* amorphous InGaZnO4, O atom (bonded to 1 In and 2 Ga; 3.19 Å from the defect) at interstitial H (charge +1; as a hydroxyl; nearest metals Ga at 2.4 Å, Ga at 2.6 Å, In at 2.7 Å, In at 2.8 Å and In at 2.8 Å): r2SCAN meta-GGA (remark: not checked against measurements; a learned potential made the glass; without the cell's charged background, about 0.2 eV higher per unit of positive charge; with the core hole its sign may differ) initial-state oxygen 1s core-electron binding energy minus its mean value in the film without defects -0.38 eV, O 1s BE shift (initial state only, same atom, defective minus pristine) 0.20 eV